We ran transition-state theory on optB88-vdW//r2SCAN+rVV10 (no better than guessing on published processes) on the initial uptake of RuO4 after the inhibitor 1,2,4-triazole (100 Pa; a full layer wherever it stays) on pristine Cu(111) against a methylated amorphous SiO2 model of SiOCH bearing 2.8 Si-CH3 and 1.4 OH groups per nm² (10 Pa precursor partial pressure) (remark: r2SCAN+rVV10 missed its lab check on sticking probabilities; first steps on ideal surfaces, not a film's selectivity; one patch of a glass that a learned potential made; the slab may have a lower form; this approach missed its lab check on selectivity; uptake on Cu(111) is rough; uptake on SiOCH may be too low) and found that its log10 uptake rate on Cu(111) minus log10 uptake rate on SiOCH at 150 °C is 8.8 and its log10 uptake rate on Cu(111) minus log10 uptake rate on SiOCH at 250 °C is 6.6.